At the rev-vdW-DF2 level, NH$_{3}$* → NH$_{2}$* + H* on Mo(110) precovered with 12.5 CO/nm² (in-plane cell area 1.12 nm²) (remark: this method missed its lab check on clean surfaces' barriers; any barrier to entering the layer is left out) shows a saddle-point energy with respect to the gaseous reactant of 0.12 eV.